GGA-PBEsol run on orthorhombic Nb2TaK3O9 [Cmmm], uniaxial strain ε = -1% along [010] (remark: doubtful) finished: hole eff. mass (directional harmonic avg.) = 1.434 m₀
revPBE run on MoWSe4, 2D sheet finished: hole eff. mass (directional harmonic avg.) = 0.538 m₀
WC run on CdAl4O7 [C2/c] (remark: doubtful) finished: hole eff. mass (directional harmonic avg.) = 1.560 m₀
r²SCAN run on tetragonal TiZrHf2O8 [P-42m], -1.2% biaxial strain parallel to (001) (remark: doubtful) finished: hole eff. mass (directional harmonic avg.) = 2.592 m₀, strain energy = 4.857 meV per atom
GGA-PBEsol run on cubic WSnK2O6 [Fm-3m] (remark: doubtful) finished: hole eff. mass (directional harmonic avg.) = 1.400 m₀
r²SCAN run on cubic ZrHfSrBaO6 [F-43m] (remark: doubtful) finished: hole eff. mass (directional harmonic avg.) = 1.262 m₀
GGA-PBE run on tetragonal TiZrHfSiO8 [I-4m2] finished: hole eff. mass (directional harmonic avg.) = 4.500 m₀
GGA-PBE run on trigonal AlIn2N3 [P-3m1], uniaxial strain ε = +1.2% along [11-20] finished: hole eff. mass (directional harmonic avg.) = 0.635 m₀
SCAN run on orthorhombic In2O3 [Pbcn], +0.5% biaxial strain parallel to (001) (remark: doubtful) finished: hole eff. mass (directional harmonic avg.) = 2.133 m₀
MS2 run on tetragonal TaLuO4 [P-4m2] finished: hole eff. mass (directional harmonic avg.) = 1.460 m₀
PBEsol+D3 run on cubic AgInRbKCl6 [F-43m] (remark: doubtful) finished: hole eff. mass (directional harmonic avg.) = 0.626 m₀
TASK run on tetragonal GeSc2Se2Te2 [I-4m2], -2.4% biaxial strain parallel to (001) finished: hole eff. mass (directional harmonic avg.) = 0.150 m₀
rev-vdW-DF2 run on monoclinic Sn3GeO4 [P2_1], -2% biaxial strain parallel to (010) (remark: doubtful) finished: hole eff. mass (directional harmonic avg.) = 1.122 m₀
r2SCAN+D3(BJ) run on trigonal SnGeS4 [P3m1] (remark: doubtful) finished: hole eff. mass (directional harmonic avg.) = 0.813 m₀
GFN1-xTB (tight binding) run on trigonal Mo2S3Se [P-3m1], +2% biaxial strain parallel to (0001) (remark: doubtful: it relaxed to a cell whose proportions differ from the given one's by over 8%) finished: hole eff. mass (directional harmonic avg.) = 1.124 m₀, strain energy = 7.951 meV per atom, mean in-plane stress σ∥ (positive = tensile) = 3.358 GPa
r²SCAN run on orthorhombic ZrSi2O6 [C222], at 4.5 GPa (remark: doubtful) finished: hole eff. mass (directional harmonic avg.) = 1.761 m₀